Q: What does r2SCAN give for FeTh2S5 [C2/c]?
A: The modulus of rigidity is 35.7 GPa, the E is 94.4 GPa, the Poisson's ratio ν is 0.32, the theoretical density is 6.53 g/cc, the inverse volume compressibility is 87.4 GPa and the universal anisotropic index is 0.72.

Task: estimate the HSE06 result for orthorhombic Ba2CeCdS5 [#36].
Answer: calculated energy gap 1.92 eV

Q: What does r2SCAN give for tetragonal YZrRu2 [#123] (remark: metallic, and in good metals electrons carry most of the heat)?
A: The bulk/shear modulus ratio is 2.18, the vl is 5.34 km s⁻¹, the shear wave velocity is 2.85 km s⁻¹, the average acoustic velocity is 3.18 km s⁻¹, the θ_Debye is 359 K and the minimum lattice thermal conductivity κ_min is 0.88 W/(m·K).

Q: What does r2SCAN+rVV10 give for RbBeCl3 [C2/m]?
A: The V/N is 24.9 Å^3/atom.

Q: What does r2SCAN give for monoclinic Sr3NbO6 [#14]?
A: The electron occupation of the 4d subshell per niobium atom is 2.5, the niobium 4d band centre (filled states only, Fermi level at zero) is -3.04 eV, the electron occupation of the 2p subshell per oxygen atom is 5.1 and the oxygen 2p band centre (filled states only, Fermi level at zero) is -1.50 eV.

Q: What does r2SCAN give for La6MgCo2 [C2/m] (remark: metallic, and in good metals electrons carry most of the heat)?
A: The bulk/shear modulus ratio is 2.10, the vl is 2.80 km s⁻¹, the shear wave velocity is 1.51 km s⁻¹, the average acoustic velocity is 1.69 km s⁻¹, the θ_Debye is 164 K and the minimum lattice thermal conductivity κ_min is 0.34 W/(m·K).

Q: What does r2SCAN+rVV10 shifted to the HSE06 gap give for orthorhombic KAlSb4 [#62]?
A: The n∞ is 3.43, the high-frequency relative permittivity is 11.7, the index of refraction at 589 nm is 4.25, the static electronic birefringence is 0.338, the double refraction for 589 nm light is 0.581 and the direct absorption edge (α = 1 μm⁻¹) is 0.82 eV.

Task: estimate the r2SCAN result for tetragonal Ta2RuB2 [#128].
Answer: volume-normalised absorption cross-section of a small spherical particle in water over 400–700 nm 11 μm²/μm³ and volume-normalised absorption cross-section of a small spherical particle in water over 700–1350 nm 4.6 μm²/μm³

Q: What does r2SCAN give for Sc2IrZn [Fm-3m]?
A: The colour parameter L* is 65, the CIE a* is 7, the colour coordinate b* is -3 and the chroma in the CIE L*a*b* colour space is 8.

Q: What does r2SCAN give for tetragonal BaMg2Ga [#129]?
A: The V/N is 29.8 Å^3/atom.

Task: estimate the r2SCAN result for orthorhombic Ti2GeO6 [#72].
Answer: V/N 17.2 Å^3/atom

Task: estimate the r2SCAN result for orthorhombic Sr3Ni [#62].
Answer: V/N 38.2 Å^3/atom

Q: What does r2SCAN give for tetragonal Sr2Cu6Sb5 [#139]?
A: The R at λ = 450 nm is 51 %, the R at λ = 550 nm is 50 %, the R at λ = 633 nm is 50 % and the R at λ = 650 nm is 49 %.

Task: estimate the r2SCAN+rVV10 result for rhombohedral YScSbSe [#160].
Answer: electron occupation of the 5p subshell per antimony atom 3.9, antimony 5p band centre (filled states only, Fermi level at zero) -2.42 eV, electron occupation of the 4p subshell per selenium atom 4.7 and selenium 4p band centre (filled states only, Fermi level at zero) -4.77 eV

Task: estimate the r2SCAN result for MgAl(HPO4)(PO4)·2H2O [P21].
Answer: splitting of the top two valence bands 0.00 eV

Q: What does r2SCAN give for hexagonal KAgSO4 [#173]?
A: The V/N is 16.2 Å^3/atom.